DFT results

According to ωB97M-V//r²SCAN+rVV10 with a CCSD(T) cluster correction, the reaction GeH3* → GeH* + H2(g) (elimination from an adsorbed fragment; the group's H leaves with one of its own H atoms) at the two atoms of one dimer (Si-GeH3 and Si-H) on otherwise hydrogen-terminated Si(001) 2x1 surface (surface supercell of 2.36 nm²) (remark: not checked against measurements; a higher saddle may lie on the way; the surface rearranged as it relaxed) has an activation barrier of 1.89 eV and a reverse barrier (from the adsorbed products) of 0.48 eV.